{"formula": "OsAl", "sg": "Pm-3m", "case": "Mn on Al's site", "xc": "r²SCAN", "net Bader charge of manganese [e]": 0.83, "atomic magnetic moment of manganese [μB]": 2.69, "defect relaxation volume [Å^3]": -0.7, "minimum Mn-Os distance [Å]": 2.58, "minimum Mn-Al distance [Å]": 3.00}